triclinic mercury gallium chloride HgGaCl4 (P-1, triclinic), +1.2% uniaxial strain along [100]; CHGNet 0.3.0+D3(BJ) (machine-learned potential); volume 27.1 Å³ per atom
orthorhombic intermetallic Ru2PtPdNi4 (Pmm2, orthorhombic); optB88-vdW+SOC; density of states within about 0.2 eV of the Fermi level 1.698 states/eV per atom
monoclinic XeC2O4F2 (C2/m, monoclinic), -4.5% biaxial strain in the (100) plane, other dimensions held; rVV10; mean electron effective mass 2.13 electron masses
monoclinic intermetallic Hg2PbBi5 (Cm, monoclinic), +0.8% biaxial strain in the (010) plane; r2SCAN meta-GGA; density of states within about 0.2 eV of the Fermi level 0.460 states/eV per atom
monoclinic TaNbI6Br2 (C2, monoclinic), -1.5% uniaxial strain along [010]; HSE06+D3; longest distance from I to its first shell of neighbours 2.898 Å; mean transverse strain 0.316 %
orthorhombic BrI (Cmcm, orthorhombic), -3% biaxial strain in the (001) plane, other dimensions held; revPBE0; computed smallest direct gap 3.217 eV
tetragonal AgGa2PSe2 (I-4m2, tetragonal), +0.5% biaxial strain in the (001) plane; MACE-MPA-0 (machine-learned potential); energy relative to the unstrained cell 0.252 meV/atom; mean in-plane stress, positive in tension 0.334 GPa
orthorhombic yttrium hafnium nitride Y3HfN4 (Cmmm, orthorhombic); HSE06 hybrid DFT; density of states within about 0.2 eV of the Fermi level 0.117 states/eV per atom
triclinic K4In4As3P (P1, triclinic); DFT-LDA; computed band gap 0.28 eV
monoclinic intermetallic Co2PtFe8 (C2/m, monoclinic); PBEsol+DMFT; largest lasting moment of a d shell in the paramagnet 2.352 μB; largest instantaneous moment of a d shell 2.648 μB
tetragonal chromium iron gallium nitride Cr2FeGaN (P4/mmm, tetragonal), -1.2% biaxial strain in the (001) plane; PBEsol+SOC; net magnetic moment 0.28 μB per atom
tetragonal Ba3ZnAs2O (P4/mmm, tetragonal); PBE0; onset of strong absorption (10 per μm) 2.760 eV; reflectance at 589 nm 19.22 %; refractive index at 589 nm 2.549; extinction coefficient at 589 nm 0.166; refractive index at 193 nm 1.947; extinction coefficient at 193 nm 1.701
TiAg2Al (P4/mmm); HSE06 hybrid DFT (remark: doubtful); spin polarisation near the Fermi level 8.82 %; elastic constant C12 59.60 GPa
orthorhombic TbOF (Cmme, orthorhombic); PET-OMat-S (machine-learned potential); volume 12.1 Å³ per atom
C12H4P2Se2 (P-1), at 2 GPa; HSE06+D3; computed band gap 1.13 eV
tetragonal ordered Pd2Ge0.5Si0.5 (P4/mmm, tetragonal); SCAN; density of states within about 0.2 eV of the Fermi level 0.295 states/eV per atom
tetragonal intermetallic LaCoSn6 (P4/mmm, tetragonal), at 1.5 GPa; PBEsol+DMFT; computed band gap 0.00 eV
hexagonal rubidium strontium antimonide RbSrSb (P63/mmc, hexagonal); DFT (PBEsol) (remark: without LO-TO splitting); highest zone-center phonon frequency 119 cm⁻¹
Ti5Cd2 (C2/m); PET-OMat-S (machine-learned potential); shear modulus (Hill average) 43.32 GPa; Young's modulus (Hill average) 112.7 GPa; Poisson's ratio (Hill average) 0.301; longitudinal speed of sound in a polycrystal 5.006 km/s; transverse speed of sound in a polycrystal 2.671 km/s; elastic Debye temperature 338.1 K
orthorhombic Ag2SbScSe4 (Ama2, orthorhombic); DFT (PBEsol); density 5.224 g/cm³; mean distance to the nearest neighbour 2.574 Å; lattice constant a 9.123 Å; lattice constant b 8.183 Å; lattice constant c 11.89 Å; mean distance from the Sc site to its 4 nearest neighbours 2.579 Å
hexagonal perovskite BaNiO3; HSE06 hybrid DFT (remark: doubtful); mean electron effective mass 1.35 electron masses
trigonal titanium platinum sulfide TiPtS4 (P-3m1, trigonal); rev-vdW-DF2; volume 18.9 Å³ per atom
rhombohedral intermetallic Fe7Cr6 (R-3m, rhombohedral), +1% biaxial strain in the (0001) plane; PBEsol+DMFT; computed band gap 0.00 eV
monoclinic intermetallic Ir3Rh3Pt2Al8 (C2/m, monoclinic); LDA+SOC; density of states within about 0.4 eV of the Fermi level 0.284 states/eV per atom